{"compound": "Fe₂CoIr₆", "space_group": "P3̄1m", "system": "+3% isotropic strain within the (0001) plane", "method": "PBEsol", "net spin moment [Bohr magnetons per atom]": 0.76}
{"compound": "CoPt₄Zn", "space_group": "P4/mmm", "method": "WC", "net spin moment [Bohr magnetons per atom]": 0.44}
{"compound": "Ba₂MnO₃", "space_group": "Immm", "method": "PBEsol", "net spin moment [Bohr magnetons per atom]": 0.54}
{"compound": "Mn₂InP₂", "space_group": "Cmmm", "method": "PBEsol", "remark": "not the ground state", "net spin moment [Bohr magnetons per atom]": 0.53}
{"compound": "CoFI", "space_group": "P21/m", "method": "PBEsol+SOC", "net spin moment [Bohr magnetons per atom]": 0.98}
{"compound": "CuV₂O₆ (copper metavanadate)", "space_group": "P1̄", "system": "uniaxial strain ∥ [001]: +0.5%", "method": "r2SCAN+rVV10", "net spin moment [Bohr magnetons per atom]": 0.11}
{"compound": "MnGeN₂ (manganese germanium nitride)", "space_group": "P6₃/mmc", "system": "at the lattice parameters of CoGeN₂", "method": "LDA", "net spin moment [Bohr magnetons per atom]": 0.50}
{"compound": "Ca₂LaFeO₆", "space_group": "Fm3̄m", "method": "SCAN", "remark": "not the ground state", "net spin moment [Bohr magnetons per atom]": 0.30}
{"compound": "monoclinic nickel tungstate", "system": "-0.75% isotropic strain within the (010) plane", "method": "r²SCAN", "remark": "not the ground state", "net spin moment [Bohr magnetons per atom]": 0.33}
{"compound": "Ba₂MnZn₂As₂O₂", "space_group": "I4/mmm", "system": "-1% isotropic strain within the (001) plane", "method": "AM05", "net spin moment [Bohr magnetons per atom]": 0.52}
{"compound": "KSc₂FeO₆", "space_group": "R3̄", "method": "PBEsol+SOC", "net spin moment [Bohr magnetons per atom]": 0.30}
{"compound": "Nb₂Mn₃Sn", "space_group": "R3̄m", "method": "HISS", "net spin moment [Bohr magnetons per atom]": 2.03}